First-principles data

| Formula | Space group | System | Method | Remark | Distance between the Cu-Cu neighbours that the load stretches most (at 22.5% tensile strain) [Å] | Distance between the Cu-Cu neighbours that the load stretches most (at 25% tensile strain) [Å] | Distance between the Cu-Cu neighbours that the load stretches most (at 27.5% tensile strain) [Å] |
|---|---|---|---|---|---|---|---|
| Cu | Fm-3m | under a constant hydrostatic tension of 2 GPa, in tension along [111], other stresses relaxed, stress and strain counted from the hydrostatic state | r2SCAN | past the first instability in r2SCAN | 2.909 | 2.953 | 2.998 |